Simulation summary

crystal	space group	system	theory	adsorption energy of F by r2SCAN [eV]
Ti3GeN(100) surface	No. 221	slab: large	DFT-r2SCAN	-2.452